Computed values

With transition-state theory on rev-vdW-DF2//r²SCAN+rVV10, we obtain for the reaction O-H* + Mo(C6H6)2 → O-Mo(C6H6)(C6H6·H)* at a full inhibitor layer of (dimethylamino)trimethylsilane (bound by SiMe3(NMe2) + H* → SiC3H9* + C2H7N; 2.8 per nm²) on a-SiO2 slab with 4.1 surface OH per nm² (1.45 nm² slab cell, gas phase at 10 Pa) (remark: not checked against measurements; a spectator ligand has slipped on or left its metal; a structure isn't fully relaxed; one patch of a glass that a learned potential made; the slab has a lower form; with estimated vibrations) a log10 of the site-normalised forward rate (s⁻¹) at 250 °C, reverse step neglected of -28.6.

Calculations on F interstitial in amorphous InGaZnO4 (cooling rate 270 K/ps) (site where it relaxes to a fluoride ion in charge state -1, d(F–In) = 2.09, 2.35 Å, d(F–Zn) = 2.14 Å, EF = E_CBM, μ_F = ½E(F2)) with HSE06 (relaxed in HSE06) (remark: a learned potential made the glass; not checked against measurements; one site in one model) yield a formation energy in charge state -1 of -2.95 eV.